Computed values

Task: estimate the r2SCAN+rVV10 result for Y(SH)2Cl (P21/m, monoclinic).
Answer: net moment 0.00 μB/atom

Task: estimate the r2SCAN meta-GGA result for Ga2TeS2 (I41md, tetragonal).
Answer: binding energy of a hydrogen-like donor 95.7 meV, orbital radius of a hydrogen-like donor 9.1 Å and static permittivity that screens a point charge 8.4

Task: estimate the r2SCAN+rVV10 result for the (101) face of ordered LiSn0.5Si0.5S2 (I-42m, tetragonal) (remark: perhaps lowered by a distortion).
Answer: surface energy 0.68 J/m2

Task: estimate the r2SCAN, against HSE06's band edges result for interstitial Ni in Ag2HgSiTe4 (I-42m).
Answer: defect's donor level, below the conduction-band bottom 0.34 eV

Q: What does HSE06 hybrid DFT give for Mg6SiO8 (Fm-3m, cubic)?
A: The energy of formation is -2.82 eV/atom.

Q: What does r2SCAN+rVV10 give for the (10-1) face of PdSiS3 (C2/m, monoclinic)?
A: The surface energy is 0.18 J/m2.

Task: estimate the r2SCAN+rVV10 result for Ag2MgGeS4 (Pc).
Answer: bulk modulus 62 GPa

Q: What does r2SCAN+U give for Ba4Ti6Si4O25 (C2/m)?
A: The volume is 13.2 Å³/atom.